PBE run on CuSbS₂O₈ (space group Pm, monoclinic) finished: volume = 14.0 Å³/atom